tetragonal Rb2VF6 (space group I4/mmm, #139)
functional: r2SCAN
remark: the magnetic order is undecided
magnetic moment per atom: 0.11 Bohr magnetons per atom

Ca3C3Br2 (space group Cmcm)
functional: diffusion Monte Carlo on cohesion (with LDA's fixed nodes)
DMC atomization energy per atom: 4.96 eV per atom

cubic NaAlO2 (sodium aluminate) (space group Fd-3m, #227)
functional: r2SCAN
bulk modulus B: 99 GPa

Cu2GaBS4 (space group I-42m)
functional: r2SCAN+rVV10
bulk modulus B: 106 GPa

orthorhombic lanthanum gallate (space group Pnma, #62)
functional: r2SCAN
G-modulus: 89 GPa
E: 229 GPa

tetragonal Rb3ZnH5 (space group I4/mcm, #140)
functional: r2SCAN
bulk modulus B: 16 GPa

orthorhombic RbGd2CuTe4 (space group Cmcm, #63), (001) face
functional: r2SCAN
specific surface energy: 0.33 J/m2

CrF4 (space group C2/c)
functional: r2SCAN+DMFT at 600 K
fraction of states at the poorer edge of the gap from a single magnetic species in dynamical mean-field theory: 80 %
site-averaged persistent magnetic moment μ_Cr in DMFT: 1.96 μ_B

tetragonal Mn6FeZnN2 (space group P4/mmm, #123)
functional: r2SCAN
E: 212 GPa

rhombohedral InSbS2 (space group R-3m, #166)
functional: r2SCAN+rVV10
theoretical density: 5.08 g/cm3
formation energy with respect to competing phases: 107 meV atom⁻¹
cohesive energy per atom: 3.35 eV per atom
electronic density of states at the Fermi level N(EF): 0.15 per eV per atom

orthorhombic Rb3Li2I5 (space group Imm2, #44)
functional: r2SCAN+rVV10
cell volume per atom: 37.4 Å³/atom

Ca4Bi2O (space group I4/mmm)
functional: r2SCAN
G-modulus: 34 GPa
E: 83 GPa

HfIrZn (space group Pnma)
functional: r2SCAN
G-modulus: 39 GPa
E: 110 GPa

Mg2Ni7 (space group C2/m)
functional: PBEsol
G-modulus: 72 GPa
E: 186 GPa

Sc2Mn3Cu9As7 (space group P-6)
functional: PBEsol+DMFT at 600 K with a fixed double counting, paramagnetic
band gap of the paramagnetic state from DMFT: 0.0 eV
maximum instantaneous local moment along a single axis (DMFT): 3.86 μ_B
largest long-lived local moment of the paramagnet along a single axis from dynamical mean-field theory: 3.75 μ_B

orthorhombic RbNaPbO3 (space group Cmcm, #63)
functional: HSEsol
calculated electronic band gap: 2.57 eV

rhombohedral MnIr2Al4 (space group R-3m, #166), (01-12) face
functional: r2SCAN
specific surface energy: 1.79 J/m2

MgMnTe2 (space group I-42d), (100) surface
functional: r2SCAN
specific surface energy: 0.48 J/m2

orthorhombic InS (indium monosulfide) (space group Pnnm, #58)
functional: AFQMC on cohesion (with the RPA's size correction)
AFQMC atomization energy per atom: 3.50 eV per atom
ratio of the correlation contribution to the total cohesive energy: 43.1 %

rhombohedral Ba3Pd7C2 (space group R-3m, #166)
functional: r2SCAN
G-modulus: 33 GPa
E: 87 GPa

Sb2TeSe2 (space group C2/m), scheme: MBD-FI, parts: chains
functional: HSE06+MBD-FI (on r2SCAN+rVV10's structures)
interchain binding energy (HSE06+MBD-FI): 366 meV/Å

orthorhombic SrPd (space group Cmcm, #63)
functional: r2SCAN+rVV10
theoretical density: 6.06 g/cm3
formation energy with respect to competing phases: -10 meV atom⁻¹
cohesive energy per atom: 3.77 eV per atom
electronic density of states at the Fermi level N(EF): 0.23 per eV per atom

tetragonal Fe3B2 (space group P4/mbm, #127), double counting: fixed, bands: r2scan, kelvin: 300
functional: r2SCAN+DMFT at 300 K with a fixed double counting, paramagnetic
band gap of the paramagnetic state from DMFT: 0.0 eV
largest long-lived local moment of the paramagnet along a single axis from dynamical mean-field theory: 1.02 μ_B
maximum instantaneous local moment along a single axis (DMFT): 2.05 μ_B

ZnInSbTe (space group R3m)
functional: GW (G0W0@HSE06)
calculated electronic band gap: 1.30 eV